Crystal & Space group & Case & Method & Unit-cell parameter a [angstrom] & Unit-cell parameter c [angstrom] & D$_{calc}$ [g cm⁻³] & Mean distance to the closest neighbouring atom [angstrom] & Distance from germanium to the closest atom in its first coordination shell [angstrom] & Longest Ge–neighbour distance in the first coordination sphere [angstrom] \\
\hline
tetragonal vanadium copper germanide (VCu$_2$Ge) & I4/mmm, tetragonal & -1% uniaxial strain along [110] & r²SCAN & 3.566 & 8.101 & 8.080 & 2.510 & 2.510 & 2.698 \\